Simulation summary

C in Fd$\bar{3}$m, #227, Tl substituting for C at an intrinsic stacking fault (ISF) on (111), charge -1 by PBEsol on rescaled r²SCAN geometries (VASP) (remark: not checked against measurements) → E$_{seg}$ at the site nearest the fault plane, negative for binding -1.056 eV
single Zn-for-Si substitution 3.0 Å under the mixed Co–Si termination of CoSi(100) by rev-vdW-DF2 (remark: this method missed its lab check on pure metals) → segregation energy E$_{seg}$ with respect to the same type of site at a depth of 4.4 Å (negative if this site is favoured) 0.03 eV